the first transition state in the aqueous cleavage of the Ti-O bond of Ti(OH)3-OTi(OH)3 (a cluster model of TiO2) by H2SO4 (3 further explicit waters, etchant at 1 mol/L, its parts already together, a path on which the metal first binds the new group; at this point: Ti-O forms) was studied in B3LYP-D4/C-PCM, where its Ti–O_LG distance (LG: leaving group) equals 1.931 Å, its unsigned wavenumber of the imaginary mode equals 31 cm^-1, its Ti-O distance (forming bond) equals 3.048 Å and its angle between the incoming and leaving groups at the reaction center equals 75 °.
Within B3LYP-D4/C-PCM, INT2 for Ti–O cleavage by HCl in the TiO₂ cluster model Ti(OH)₂F-OTi(OH)₃ in aqueous solution (3 further explicit waters, etchant at 1 mol/L, its parts already together, a path on which the metal first binds the new group; at this point: with the bond whole and a new group other than water on the metal) is found to have a Ti–O_LG distance (LG: leaving group) of 2.056 Å, an internuclear separation R(Ti–Cl) of the new bond of 2.362 Å and a new bond–leaving group bond angle of 154 °.
Within B3LYP-D4/C-PCM, the first transition state for Ti–O bond cleavage in Ti(OH)₂F-OTi(OH)₃ (TiO₂ cluster model) by HF in water (3 further explicit waters, etchant at 1 mol/L, a path on which the metal first binds the new group; at this point: Ti-F forms and H transfer) is found to have a Ti–O_LG distance (LG: leaving group) of 1.804 Å, an unsigned wavenumber of the imaginary mode of 72 cm^-1, a Ti-F distance (forming bond) of 2.839 Å and an angle between the incoming and leaving groups at the reaction center of 75 °.
the first transition state in the aqueous cleavage of the Ti-O bond of Ti(OH)3-OTi(OH)3 (a cluster model of TiO2) by two HF (3 further explicit waters, etchant at 1 mol/L, its parts already together, a path on which the metal first binds the new group; at this point: Ti-F forms) was studied in B3LYP-D4/C-PCM, where its Ti–O_LG distance (LG: leaving group) equals 1.818 Å, its unsigned wavenumber of the imaginary mode equals 38 cm^-1, its Ti-F distance (forming bond) equals 2.833 Å and its angle between the incoming and leaving groups at the reaction center equals 74 °.